Computed values

[r2SCAN+U] Ag2 Mg1 Mn2 O6 [R-3] (remark: elastically unstable): volumetric mass density = 5.85 g/cm^3
[DFT (r2SCAN)] Al6 Co1 [Cmcm]: volumetric mass density = 3.57 g/cm^3
[r2SCAN+rVV10] Cl6 H4 N1 Sb1 [C2/c]: volumetric mass density = 2.69 g/cm^3
[r2SCAN+U] Cr2 O8 Sr3 [P1]: volumetric mass density = 4.56 g/cm^3
[DFT (r2SCAN)] Ba2 Eu1 O6 Sb1 [Fm-3m]: volumetric mass density = 6.93 g/cm^3; vs measured: density = 6.996 g/cm³
[r2SCAN+U+rVV10] CoPt(NH3)4(C2O4)2·4H2O [I222]: volumetric mass density = 2.51 g/cm^3
[r2SCAN+U] Co1 Cu2 F9 [C2/m]: volumetric mass density = 3.75 g/cm^3
[r2SCAN+U] SrLa3Cr4O12 [Cm]: volumetric mass density = 6.48 g/cm^3
[DFT (r2SCAN)] Au4 Ca2 Ga1 Zn3 [P-4m2]: volumetric mass density = 9.34 g/cm^3
[DFT (r2SCAN)] Ga1 La1 O5 Ti1 [C2/c]: volumetric mass density = 5.47 g/cm^3
[DFT (r2SCAN)] Bi1 Ca2 Pt4 Sn3 [P-4m2]: volumetric mass density = 10.2 g/cm^3
[DFT (r2SCAN)] Al2 Ir2 Mg1 [P4/mbm] (remark: elastically unstable): volumetric mass density = 10.3 g/cm^3